DFT results

tetragonal Sc3Ru2Au (P4/mmm) was studied in vdW-DF3-opt1, where its density of states within about 0.2 eV of the Fermi energy equals 0.424 states/eV per atom.
Within WC, hexagonal YZrNi4Al2 (P-6m2) is found to have a density of states within about 0.2 eV of the Fermi energy of 0.720 states/eV per atom.
Within DFT (LDA), cubic Nb3Rh (Fm-3m) is found to have a density of states within about 0.2 eV of the Fermi energy of 0.646 states/eV per atom and a Fermi-surface average of vF of 3.821 10⁵ m/s.
Within mBEEF, MoNi3Zn2 (P4/mmm) is found to have a density of states within about 0.2 eV of the Fermi energy of 0.545 states/eV per atom.
TiPt2S2Se4 (P3m1) (-1% biaxial strain in the (0001) plane) was studied in r2SCAN-L, where its density of states within about 0.2 eV of the Fermi energy equals 0.198 states/eV per atom.
MgTaCu2 (P4/mmm) was studied in WC, where its density of states within about 0.2 eV of the Fermi energy equals 0.618 states/eV per atom and its Fermi-surface average of vF equals 5.543 10⁵ m/s.
Within DFT (LDA), trigonal SnGe5 (P3m1) (P = 4.5 GPa) is found to have a density of states within about 0.2 eV of the Fermi energy of 0.046 states/eV per atom.
Within DFT-PBEsol, TiCoNiAl (F-43m) is found to have a density of states within about 0.2 eV of the Fermi energy of 0.902 states/eV per atom, a Fermi-surface average of vF of 2.712 10⁵ m/s, a spin polarisation near the Fermi level of -1.81 %, a GH of 70.70 GPa, a VRH Young's modulus of 188.7 GPa and an elastic modulus C11 of 236.5 GPa.
Within r2SCAN-L, orthorhombic PdSbAs (Pmn21) (biaxial ε∥ = +1.6%, (001) plane) is found to have a density of states within about 0.2 eV of the Fermi energy of 0.402 states/eV per atom, an E(ε) − E(0) of 5.930 meV atom⁻¹ and a mean in-plane normal stress in the tension-positive convention of 2.712 GPa.
Within rMS-RPBEl, ScInZr2C4 (Cmmm) is found to have a density of states within about 0.2 eV of the Fermi energy of 0.510 states/eV per atom.
hexagonal RuGa2Al6 (P-62m) was studied in DFT-PBEsol, where its density of states within about 0.2 eV of the Fermi energy equals 0.273 states/eV per atom, its GH equals 49.25 GPa, its VRH Young's modulus equals 126.5 GPa, its elastic modulus C11 equals 188.2 GPa, its elastic modulus C12 equals 73.42 GPa and its elastic modulus C13 equals 60.90 GPa.
Within DFT-HSE06, TaVPd2Si4 (P4/mmm) is found to have a density of states within about 0.2 eV of the Fermi energy of 0.296 states/eV per atom, a GH of 22.12 GPa, a VRH Young's modulus of 63.89 GPa, an elastic modulus C11 of 213.4 GPa, an elastic modulus C12 of 202.6 GPa and an elastic modulus C13 of 154.4 GPa.
cubic Mg3Y (Pm-3m) was studied in DFT (LDA), where its density of states within about 0.2 eV of the Fermi energy equals 0.903 states/eV per atom and its Fermi-surface average of vF equals 4.376 10⁵ m/s.
Mn2CoZn (P4mm) (+1.5% biaxial strain in the (100) plane) was studied in rev-vdW-DF2, where its density of states within about 0.2 eV of the Fermi energy equals 1.155 states/eV per atom, its Fermi-surface average of vF equals 1.624 10⁵ m/s, its spin polarisation near the Fermi level equals 7.68 % and its highest spin moment of any atom equals 3.269 μ_B.
tetragonal SrIr2Si2 (I4/mmm) was studied in HSE03, where its density of states within about 0.2 eV of the Fermi energy equals 0.218 states/eV per atom, its GH equals 97.98 GPa, its VRH Young's modulus equals 231.5 GPa, its elastic modulus C11 equals 301.4 GPa, its elastic modulus C12 equals 105.3 GPa and its elastic modulus C13 equals 57.63 GPa.
Within r2SCAN+SOC, Zr2Sn (P63/mmc) (remark: doubtful) is found to have a density of states within about 0.2 eV of the Fermi energy of 0.297 states/eV per atom.
Within DFT-HSE06, rhombohedral MgP3 (R-3m) is found to have a density of states within about 0.2 eV of the Fermi energy of 0.217 states/eV per atom.
tetragonal MoCo3 (I4/mmm) was studied in DFT-PBEsol, where its density of states within about 0.2 eV of the Fermi energy equals 0.992 states/eV per atom, its Fermi-surface average of vF equals 2.528 10⁵ m/s, its spin polarisation near the Fermi level equals -12.15 % and its highest spin moment of any atom equals 0.960 μ_B.
Na2Ga2SSe3 (R3m) was studied in BEEF-vdW, where its density of states within about 0.2 eV of the Fermi energy equals 1.094 states/eV per atom.
Rh3Ir (Pm-3m) (+1.5% uniaxial strain along [001]) was studied in SCAN, where its density of states within about 0.2 eV of the Fermi energy equals 1.188 states/eV per atom and its Fermi-surface average of vF equals 5.269 10⁵ m/s.
orthorhombic Ge7C (Amm2) (+1.6% biaxial strain in (001), no Poisson relaxation) was studied in DFT-r2SCAN, where its density of states within about 0.2 eV of the Fermi energy equals 0.104 states/eV per atom, its E(ε) − E(0) equals 5.867 meV atom⁻¹ and its mean in-plane normal stress in the tension-positive convention equals 2.831 GPa.
rhombohedral Rh2PtNiAl4 (R-3m) was studied in DFT-PBEsol, where its density of states within about 0.2 eV of the Fermi energy equals 0.580 states/eV per atom.
Within DFT-HSE06, orthorhombic Zr2Ni2Sn (Cmmm) (biaxial ε∥ = +1.5%, (010) plane) is found to have a density of states within about 0.2 eV of the Fermi energy of 0.469 states/eV per atom, an E(ε) − E(0) of 6.035 meV atom⁻¹ and a mean in-plane normal stress in the tension-positive convention of 3.501 GPa.
Within DFT (LDA), rhombohedral Cu2Zn3O5 (R3m) is found to have a density of states within about 0.2 eV of the Fermi energy of 0.556 states/eV per atom.
rhombohedral Al3B2P4Sb (R3m) (fixed Al3B2As4Sb cell) was studied in DFT (LDA), where its density of states within about 0.2 eV of the Fermi energy equals 0.127 states/eV per atom.
Within vdW-DF-cx, Ti3CuRh2 (P4/mmm) is found to have a density of states within about 0.2 eV of the Fermi energy of 1.121 states/eV per atom.
cubic Rh2CuGe (Fm-3m) was studied in SCAN, where its density of states within about 0.2 eV of the Fermi energy equals 0.362 states/eV per atom and its Fermi-surface average of vF equals 5.531 10⁵ m/s.
tetragonal Sr2Au2GeSi (P4mm) was studied in DFT-PBEsol, where its density of states within about 0.2 eV of the Fermi energy equals 0.573 states/eV per atom, its GH equals 24.15 GPa, its VRH Young's modulus equals 62.64 GPa, its elastic modulus C11 equals 93.97 GPa, its elastic modulus C12 equals 23.00 GPa and its elastic modulus C13 equals 42.02 GPa.
Within DFT-PBEsol, orthorhombic CoPtMn (Imm2) (remark: doubtful) is found to have a density of states within about 0.2 eV of the Fermi energy of 1.226 states/eV per atom, a Fermi-surface average of vF of 2.885 10⁵ m/s, a spin polarisation near the Fermi level of 37.95 %, a GH of 128.3 GPa, a VRH Young's modulus of 313.5 GPa and a highest spin moment of any atom of 2.225 μ_B.
GeMo3C3Sn (Amm2) was studied in SCAN, where its density of states within about 0.2 eV of the Fermi energy equals 0.324 states/eV per atom.
cubic W3Cr (Pm-3n) was studied in M06-SX (remark: doubtful), where its density of states within about 0.2 eV of the Fermi energy equals 0.115 states/eV per atom.
Within DFT-PBEsol, orthorhombic Mg2IrCuN2 (Pmmm) is found to have a density of states within about 0.2 eV of the Fermi energy of 0.304 states/eV per atom.